Simulation summary

r2SCAN+rVV10 run on Ru(0001) (clean surface), bis(ethylcyclopentadienyl)ruthenium adsorbed on a full inhibitor layer of HCOOH (bound by HCOOH → CHO2* + ½ H2; 7.6 per nm²), 1.57 nm² supercell finished: smallest separation between an H atom of the molecule and an O atom of an inhibitor = 2.27 Å, height of the precursor Ru atom above the topmost heavy atom of the undisturbed layer = 3.7 Å, Bader net charge of the adsorbate = 0.02 e
PBEsol on HSE06 geometries run on hexagonal lanthanum(III) oxide, N atom occupying an O lattice site, charge 0, spin 1/2, on the O site with 6 La at a mean 2.73 Å, about D3d symmetry, nucleus: N with 6 La at 2.76 to 2.77 Å and 6 O at 3.14 to 3.15 Å, part of the defect and with the most spin finished: isotropic ¹⁴N hfcc = 12.5 MHz, dipolar hyperfine coupling T of ¹⁴N (A∥ = A_iso + 2T) = 32.9 MHz, e²Qq/h (¹⁴N) = 5.88 MHz, ∫(ρ↑ − ρ↓) dV over the atom's Voronoi cell = 0.841 electrons
DFT (LDA) run on antipolar Pbca phase of HfO2 with Co substituted on 9.38% of the cation sites and 4.69% of the O sites vacant for charge compensation, unstressed, disorder represented by a single Hf29Co3O61 quasirandom cell (remark: not checked against measurements; a structure wasn't relaxed in its final electronic state) finished: short lattice constant of the pseudocubic cell = 4.956 Å, intermediate edge length of the pseudocubic cell = 5.019 Å, longest edge of the pseudocubic cell = 5.124 Å
transition-state theory with Eckart tunneling on ωB97M-V//ωB97X-D3(BJ) run on reaction of GeH4 with HI to form GeH3I and H2 in the gas phase (remark: this method missed its lab check on rates) finished: log10 k at 100 °C (high-pressure limit, k in cm³ molecule⁻¹ s⁻¹) = -35.3, log10 k at 200 °C (high-pressure limit, k in cm³ molecule⁻¹ s⁻¹) = -30.3, log10 k at 300 °C (high-pressure limit, k in cm³ molecule⁻¹ s⁻¹) = -27.0, log10 k at 400 °C (high-pressure limit, k in cm³ molecule⁻¹ s⁻¹) = -24.6
ωB97X-D3(BJ) run on gaseous PH2(tBu), name: (tert-butyl)phosphine finished: zero-point energy = 3.823 eV
r2SCAN-D4/SMD//B3LYP-D4 run on the aqueous cleavage of the Ge-S bond of Ge(OH)3-SGeH3 (a cluster model of sulfur-passivated germanium) by H3PO4, 3 further explicit waters, etchant at 1 mol/L, associative path (remark: this method missed its lab check) finished: Gibbs free energy of the reactant complex relative to the separated reactants at 25 °C = 15.5 kJ mol⁻¹, relative Gibbs energy of TS1 (Ge-O bond forming and H transfer, 25 °C, separated reactants taken as zero) = 54.4 kJ mol⁻¹, Gibbs free energy change for forming the intermediate adduct from the separated reactants at 25 °C = 21.1 kJ mol⁻¹, ΔG_TS2 (Ge-S breaking + H transfer, T = 25 °C, relative to the free reactants) = 70.0 kJ mol⁻¹, Gibbs free energy change from the separated reactants to the product complex at 25 °C = 30.5 kJ mol⁻¹
HSE06 ΔSCF run on amorphous InGaZnO4 with an amorphous SiO2 overlayer, In atom (bonded to 4 O at 1.95 to 2.19 Å; 3.0 Å from the defect's centre; 0.4 Å into the amorphous SiO2 from the interface) at an O vacancy with added F (charge +1; 1.3 Å into the amorphous InGaZnO4 from the interface) in a stack (remark: atoms' shifts narrowly missed their lab check; one small model of the interface; includes a wider rearrangement of the stack) finished: defect-induced shift in the In 3d binding energy of the same atom = 0.91 eV
B2GP-PLYP-D3(BJ)//ωB97X-D3(BJ) run on the gas-phase dissociative electron attachment e⁻ + SiHMeCl2 → SiMeCl2 + H⁻ (remark: not checked against measurements) finished: thermodynamic threshold (T = 0 K) = 3.32 eV